DFT results

Formula & Space group & Functional & Effective mass of electrons [m_e] \\
\hline
BiAgLi$_2$Br$_6$ & No. 146 & DFT-PBEsol & 0.60 \\